Computed values

| compound | system | method | remark | QTAIM charge of the In atom [e] | combined Bader charge of the ligands [e] | outward displacement of the In atom [Å] | shortest indium–surface bond length [Å] | no. of In-surface bonds left |
|---|---|---|---|---|---|---|---|---|
| fluorine-terminated bixbyite-type In2O3(111) with a F surface density of 3.4 nm⁻² | top In atom (originally bonded to 3 O and 3 F) carrying 3 NMe2 (the surface has 3 F fewer), 1.78 nm² cell | r2SCAN+rVV10 | a state may be metastable | 1.79 | -1.49 | 0.53 | 2.23 | 3 |